Task: estimate the r2SCAN on HSE06 geometries result for Zn on Al's site next to Zn on Al's site in wurtzite AlN (P63mc) (charge 0, spin 1, about Cs symmetry, nucleus: Al with 4 N at 1.87 to 1.90 Å, 1.87 Å from the atom with the most spin, mean of 2 alike) (remark: sensitive to the k-mesh; the isotropic part lacks core polarization).
Answer: isotropic ²⁷Al HFCC -12.5 MHz and ²⁷Al dipolar hyperfine coupling b (A∥ = a_iso + 2b) 0.34 MHz

Task: estimate the hybrid DFT (HSE06) result for N_O–Zn_Al in alpha-Al₂O₃ (charge 0, spin 1, about C1 symmetry, nucleus: Al with 5 O at 1.84 to 1.97 Å and 1 N at 1.90 Å, 1.9 Å from the atom with the most spin) (remark: the isotropic part lacks core polarization).
Answer: isotropic ²⁷Al HFCC -21.4 MHz and ²⁷Al dipolar hyperfine coupling b (A∥ = a_iso + 2b) 1.16 MHz